Calculated properties

r2SCAN+rVV10 gives the interface between W(110) and tetragonal zirconia-type HfO2(101) a spacing of 1.63 Å. r2SCAN+rVV10 predicts that Ti(0001) on AlN(11−20) (wurtzite structure) has a spacing of 1.84 Å. r2SCAN+rVV10 predicts that Cr(110) on Y2Si2O7(110) (thortveitite structure) has a spacing of 1.89 Å. r2SCAN+rVV10 gives the interface between Re(0001) and La2SiO5(−101) a spacing of 1.72 Å. r2SCAN+rVV10 predicts that the interface between Ir(001) and MgTiO3(10−14) has a spacing of 1.57 Å. r2SCAN+rVV10 predicts that the interface between NiAl(110) and GaN(10−10) has a spacing of 2.00 Å. r2SCAN+rVV10 gives the interface between Bi(0001) and LaOCl(001) a spacing of 2.98 Å. r2SCAN+rVV10 gives Ag(111) on YAlO3(001) (orthorhombic perovskite structure) a spacing of 2.21 Å. r2SCAN+rVV10 gives Ir(001) on Mg-ended KMgF3(001) (cubic perovskite structure) a spacing of 2.38 Å. r2SCAN+rVV10 gives the interface between Ta(110) and rutile-type TiO2(101) a spacing of 1.43 Å. r2SCAN+rVV10 predicts that the interface between Pd(111) and CaF2(111) has a spacing of 2.44 Å. r2SCAN+rVV10 gives the interface between Ir(111) and polar orthorhombic hafnia-type HfO2(110) a spacing of 2.09 Å. r2SCAN+rVV10 predicts that Rh(001) on Sr-ended SrHfO3(101) (orthorhombic perovskite structure) has a spacing of 2.29 Å. r2SCAN+rVV10 gives the interface between Pt(111) and SnO2(101) a spacing of 1.88 Å. r2SCAN+rVV10 predicts that the interface between Ag(001) and SnO2-terminated BaSnO3(001) has a spacing of 2.27 Å. r2SCAN+rVV10 predicts that the interface between RuAl(110) and Ta3N5(011) has a spacing of 1.11 Å. r2SCAN+rVV10 predicts that the interface between Rh(001) and CaZrO3(001) has a spacing of 1.67 Å. r2SCAN+rVV10 predicts that the interface between Au(111) and SrO-terminated SrTiO3(001) has a spacing of 2.75 Å. r2SCAN+rVV10 gives Cu(111) on Li3PO4(110) (lithiophosphate structure) a spacing of 2.26 Å. r2SCAN+rVV10 predicts that the interface between Ag(001) and Hf-terminated SrHfO3(101) has a spacing of 2.29 Å. r2SCAN+rVV10 predicts that the interface between Sn(100) and β-silicon nitride-type Si3N4(10−10) has a spacing of 2.23 Å. r2SCAN+rVV10 gives the interface between Ir(001) and rutile-type TiO2(101) a spacing of 1.53 Å. r2SCAN+rVV10 predicts that Ni(001) on TiO2(110) (brookite structure) has a spacing of 1.49 Å. r2SCAN+rVV10 predicts that the interface between Ta(110) and WO3(001) has a spacing of 0.98 Å. r2SCAN+rVV10 predicts that the interface between Bi(0001) and LaPO4(010) has a spacing of 2.41 Å. r2SCAN+rVV10 predicts that the interface between Ag(001) and MgGa2O4(001) has a spacing of 2.48 Å. r2SCAN+rVV10 gives the interface between Cr(110) and Y2SiO5(−111) a spacing of 1.61 Å. r2SCAN+rVV10 gives the interface between Bi(0001) and CaSnO3(001) a spacing of 2.36 Å. r2SCAN+rVV10 predicts that Ir(001) on Y2O3(110) (bixbyite structure) has a spacing of 2.26 Å. r2SCAN+rVV10 predicts that Ir(001) on Ga2O3(100) (β-gallia structure) has a spacing of 2.22 Å. r2SCAN+rVV10 predicts that the interface between W(110) and MgTiO3(0001) has a spacing of 1.93 Å. r2SCAN+rVV10 predicts that the interface between CuZn(110) and YF3(010) has a spacing of 2.57 Å.